- HfNb5WN7 (I4mm): r²SCAN density of states N(E) averaged over approximately EF ± 0.4 eV 0.362 states/eV per atom
- Sn3Si4C5 (P3m1), on the lattice of Ge3Si4C5: r²SCAN density of states N(E) averaged over approximately EF ± 0.4 eV 0.245 states/eV per atom
- NbP6O12 (R-3), -1.2% biaxial strain in the (0001) plane: r2SCAN-L density of states N(E) averaged over approximately EF ± 0.4 eV 0.269 states/eV per atom
- AlB2Sb3 (P6_3mc): r2SCAN+D4 density of states N(E) averaged over approximately EF ± 0.4 eV 0.130 states/eV per atom
- Ir8Ni3 (C2/m), +1.5% uniaxial strain along [001], other dimensions held: PBEsol density of states N(E) averaged over approximately EF ± 0.4 eV 1.213 states/eV per atom, elastic strain energy 4.611 meV per atom, tension-positive uniaxial stress 7.487 GPa
- Sr6TaS8 (Fm-3m): LAK density of states N(E) averaged over approximately EF ± 0.4 eV 0.448 states/eV per atom
- PdPt3Se8 (R-3), +0.8% biaxial strain in the (0001) plane: r²SCAN density of states N(E) averaged over approximately EF ± 0.4 eV 0.616 states/eV per atom, elastic strain energy 1.168 meV per atom, mean in-plane normal stress in the tension-positive convention 1.139 GPa
- Y3HfZn2Al6 (R3m): PBEsol density of states N(E) averaged over approximately EF ± 0.4 eV 0.612 states/eV per atom
- BaEu2Cu6Al3 (C2/m), +2.4% biaxial strain in the (010) plane: PBEsol density of states N(E) averaged over approximately EF ± 0.4 eV 1.461 states/eV per atom, spin polarisation near the Fermi level 64.98 %, largest local magnetic moment (spin contribution) 6.780 μB, mean in-plane normal stress in the tension-positive convention 2.578 GPa
- Nb3Mn5Co3Al (P3m1): HSEsol density of states N(E) averaged over approximately EF ± 0.4 eV 0.671 states/eV per atom
- Ba3La6Fe2Co (P-31m): r²SCAN density of states N(E) averaged over approximately EF ± 0.4 eV 1.160 states/eV per atom
- MnFe8Ni3 (Pmmm), at 7.5 GPa: HSE03 density of states N(E) averaged over approximately EF ± 0.4 eV 0.310 states/eV per atom, spin polarisation near the Fermi level -21.12 %, largest local magnetic moment (spin contribution) 3.856 μB
- Co3Pd8 (C2/m): r²SCAN density of states N(E) averaged over approximately EF ± 0.4 eV 0.893 states/eV per atom, spin polarisation near the Fermi level -54.73 %, largest local magnetic moment (spin contribution) 2.217 μB
- NbW2MoSe8 (Imm2): GFN1-xTB (tight binding) density of states N(E) averaged over approximately EF ± 0.4 eV 0.482 states/eV per atom
- Ti5S2Se8 (C2/m): rev-vdW-DF2 density of states N(E) averaged over approximately EF ± 0.4 eV 0.360 states/eV per atom
- Sr2Ba2SiGe (Imma): r²SCAN density of states N(E) averaged over approximately EF ± 0.4 eV 0.296 states/eV per atom